Computed values

WVO$_4$ (I4$_1$md) | DFT-r2SCAN | density of states within about 0.4 eV of the Fermi level 0.353 states/eV per atom
ZrNb$_5$Mo$_{10}$ (Imma), dopant pair: middle | DFT-r2SCAN | shortest distance between the two Zr atoms 4.542 Å